DFT results

Calculations on Ca₂Mn₇P₄ (Pmn2₁) with r²SCAN yield a mean Bader basin volume (Ca) of 13.1 Å³, a mean Bader basin volume (Mn) of 13.4 Å³ and a mean Bader basin volume (P) of 21.7 Å³.